Calculated properties

r²SCAN predicts that an O atom (neighbours Ga at 1.86 Å (which has 3 O), Ga at 1.88 Å (4 O), In at 2.08 Å (5 O); 2.97 Å from the defect) at an O vacancy (charge +1; the missing O was bonded to 2 In and 1 Ga; nearest metals Ga at 1.8 Å, In at 2.3 Å, In at 2.4 Å, Ga at 3.2 Å and In at 3.4 Å) in low-density a-InGaZnO₄ (ρ = 5.24 g/cm³) (remark: not checked against measurements; a learned potential made the glass; this form is never the stable one in HSE06) has a ¹⁷O a_iso of -43.2 MHz, a principal ¹⁷O hyperfine coupling constant of smallest magnitude of -34.7 MHz, a ¹⁷O hyperfine principal value (intermediate in magnitude) of -34.8 MHz and a principal ¹⁷O HFCC (largest in magnitude) of -60.0 MHz.